First-principles data

[DFT (r2SCAN)] La2Pd6Au (P-3m1, #164): field gradient Vzz (Au) = -20.7 ×10²¹ V/m², field gradient's asymmetry (Au) = 0.00, quadrupole coupling size (Au) = 274 MHz, highest NQR line (Au) = 137 MHz
[r²SCAN+rVV10] HgGa2I2 (R-3m, #166): field gradient Vzz (Hg) = 18.5 ×10²¹ V/m², field gradient's asymmetry (Hg) = 0.00, quadrupole coupling size (Hg) = 173 MHz, highest NQR line (Hg) = 86.6 MHz
[r²SCAN+rVV10] Cs2HgCl4 (Pnma, #62): field gradient Vzz (Hg) = -8.57 ×10²¹ V/m², field gradient's asymmetry (Hg) = 0.82, quadrupole coupling size (Hg) = 80.2 MHz, highest NQR line (Hg) = 44.4 MHz
[DFT (r2SCAN)] PtZn2Al6 (Immm, #71): field gradient Vzz (Pt) = 1.44 ×10²¹ V/m², field gradient's asymmetry (Pt) = 0.09
[DFT (r2SCAN)] AuAlBi (P4/nmm, #129): field gradient Vzz (Au) = -1.55 ×10²¹ V/m², field gradient's asymmetry (Au) = 0.00, quadrupole coupling size (Au) = 20.5 MHz, highest NQR line (Au) = 10.2 MHz
[DFT (r2SCAN)] ordered Cs0.5Na0.5HgF4 (P-1, #2): field gradient Vzz (Hg) = 22.8 ×10²¹ V/m², field gradient's asymmetry (Hg) = 0.28, quadrupole coupling size (Hg) = 213 MHz, highest NQR line (Hg) = 108 MHz
[DFT (r2SCAN)] AuIrS2 (R-3m, #166): field gradient Vzz (Au) = -49.3 ×10²¹ V/m², field gradient's asymmetry (Au) = 0.00, quadrupole coupling size (Au) = 652 MHz, highest NQR line (Au) = 326 MHz, field gradient Vzz (Ir) = 14.6 ×10²¹ V/m², field gradient's asymmetry (Ir) = 0.00
[DFT (r2SCAN)] LaPtSnSi (P2_1/m, #11): field gradient Vzz (Pt) = 6.47 ×10²¹ V/m², field gradient's asymmetry (Pt) = 0.20
[DFT (r2SCAN)] Y6IrSe3S2 (C2/m): field gradient Vzz (Ir) = -29.6 ×10²¹ V/m², field gradient's asymmetry (Ir) = 0.30, quadrupole coupling size (Ir) = 583 MHz, highest NQR line (Ir) = 296 MHz
[r²SCAN+rVV10] Hg3SiO2F6 (P-3m1): field gradient Vzz (Hg) = -51.5 ×10²¹ V/m², field gradient's asymmetry (Hg) = 0.25, quadrupole coupling size (Hg) = 482 MHz, highest NQR line (Hg) = 243 MHz
[DFT (r2SCAN)] Zr3Tc2Au (P4/mmm): field gradient Vzz (Au) = -18.8 ×10²¹ V/m², field gradient's asymmetry (Au) = 0.00
[DFT (r2SCAN)] Pd2IrTe4 (C2/m): field gradient Vzz (Ir) = -3.39 ×10²¹ V/m², field gradient's asymmetry (Ir) = 0.61
[DFT (r2SCAN)] NdIrGe (Pnma, #62): field gradient Vzz (Ir) = 21.7 ×10²¹ V/m², field gradient's asymmetry (Ir) = 0.20, quadrupole coupling size (Ir) = 429 MHz, highest NQR line (Ir) = 216 MHz
[DFT (r2SCAN)] Ti3NbIr2 (Cmmm, #65): field gradient Vzz (Ir) = 14.0 ×10²¹ V/m², field gradient's asymmetry (Ir) = 0.06
[DFT (r2SCAN)] Mg3IrCu (Cmcm, #63): field gradient Vzz (Ir) = -6.13 ×10²¹ V/m², field gradient's asymmetry (Ir) = 0.07, quadrupole coupling size (Ir) = 121 MHz, highest NQR line (Ir) = 60.5 MHz
[r²SCAN+rVV10] ordered Rb0.5Na0.5AuSe (Amm2, #38): field gradient Vzz (Au) = -45.6 ×10²¹ V/m², field gradient's asymmetry (Au) = 0.04, quadrupole coupling size (Au) = 604 MHz, highest NQR line (Au) = 302 MHz
[DFT (r2SCAN)] Sc6PtZn5 (Cmmm, #65): field gradient Vzz (Pt) = 4.27 ×10²¹ V/m², field gradient's asymmetry (Pt) = 0.30
[DFT (r2SCAN)] AuF (I41/amd): field gradient Vzz (Au) = -9.19 ×10²¹ V/m², field gradient's asymmetry (Au) = 0.84, quadrupole coupling size (Au) = 122 MHz, highest NQR line (Au) = 67.6 MHz
[DFT (r2SCAN)] Mg6Ir2Pt (P-3m1, #164): field gradient Vzz (Ir) = -3.45 ×10²¹ V/m², field gradient's asymmetry (Ir) = 0.00, quadrupole coupling size (Ir) = 68.2 MHz, highest NQR line (Ir) = 34.1 MHz, field gradient Vzz (Pt) = 1.77 ×10²¹ V/m², field gradient's asymmetry (Pt) = 0.00
[DFT (r2SCAN)] CuAuSe2S2 (P21/m): field gradient Vzz (Au) = 25.0 ×10²¹ V/m², field gradient's asymmetry (Au) = 0.24
[DFT (r2SCAN)] Nb4AuZnC2 (P-6m2): field gradient Vzz (Au) = -38.0 ×10²¹ V/m², field gradient's asymmetry (Au) = 0.00, quadrupole coupling size (Au) = 503 MHz, highest NQR line (Au) = 251 MHz
[DFT (r2SCAN)] SrPt4B (P6/mmm): field gradient Vzz (B) = -0.29 ×10²¹ V/m², quadrupole coupling size (B) = 0.282 MHz, highest NQR line (B) = 0.141 MHz
[DFT (r2SCAN)] Sr4RhAu (P4/mmm): field gradient Vzz (Au) = -1.14 ×10²¹ V/m², field gradient's asymmetry (Au) = 0.00, quadrupole coupling size (Au) = 15.1 MHz, highest NQR line (Au) = 7.57 MHz
[DFT (r2SCAN)] CuAg2Au (P4mm, #99): field gradient Vzz (Au) = 4.57 ×10²¹ V/m², field gradient's asymmetry (Au) = 0.00
[DFT (r2SCAN)] Mo2Ni3Pt3 (Immm): field gradient Vzz (Mo) = -1.77 ×10²¹ V/m², quadrupole coupling size (Mo) = 0.942 MHz, highest NQR line (Mo) = 0.282 MHz
[r²SCAN+rVV10] TlHgAsS3 (Cmce, #64): field gradient Vzz (Hg) = -25.1 ×10²¹ V/m², field gradient's asymmetry (Hg) = 0.15, quadrupole coupling size (Hg) = 235 MHz, highest NQR line (Hg) = 118 MHz
[r²SCAN+rVV10] IrAsS4 (C2/m): field gradient Vzz (Ir) = 9.22 ×10²¹ V/m², field gradient's asymmetry (Ir) = 0.74, quadrupole coupling size (Ir) = 182 MHz, highest NQR line (Ir) = 98.9 MHz
[DFT (r2SCAN)] HfOs2 Laves phase: field gradient Vzz (Hf) = 0.23 ×10²¹ V/m², quadrupole coupling size (Hf) = 18.5 MHz, highest NQR line (Hf) = 3.96 MHz
[DFT (r2SCAN)] Ca3MgZn (Pm-3m, #221): field gradient Vzz (Mg) = -1.07 ×10²¹ V/m², field gradient's asymmetry (Mg) = 0.00, quadrupole coupling size (Mg) = 5.16 MHz, highest NQR line (Mg) = 1.55 MHz, field gradient Vzz (Zn) = -2.22 ×10²¹ V/m², field gradient's asymmetry (Zn) = 0.00
[r²SCAN+rVV10] AuSbBr4 (C2/c, #15): field gradient Vzz (Au) = -36.9 ×10²¹ V/m², field gradient's asymmetry (Au) = 0.04, quadrupole coupling size (Au) = 488 MHz, highest NQR line (Au) = 244 MHz
[DFT (r2SCAN)] YPtIn6 (P4/mmm, #123): field gradient Vzz (Pt) = 2.30 ×10²¹ V/m², field gradient's asymmetry (Pt) = 0.00
[DFT (r2SCAN)] Cs3OsO5 (Cmcm, #63): field gradient Vzz (Os) = -53.5 ×10²¹ V/m², field gradient's asymmetry (Os) = 0.51, quadrupole coupling size (Os) = 1112 MHz, highest NQR line (Os) = 580 MHz